DFT results

Within r2SCAN, WMoNiRu (Pmmm) is found to have an unscreened free-carrier plasma energy ħω_p of 6.16 eV, a lowest principal unscreened plasma frequency of 6.00 eV, a lowest plasmon excitation energy of 9.97 eV, a negative of the ratio of the real to the imaginary part of the permittivity at 633 nm of 0.04, a total solar absorptance of an opaque surface of 33 % and a T_vis of a 10 nm film of 11 %.

BaIn4Ga2 (Cmmm, no. 65) was studied in r2SCAN, where its interband part of Im ε(ω) at a photon energy of 3 eV equals 12 and its interband part of Im ε(ω) at a photon energy of 5 eV equals 2.3.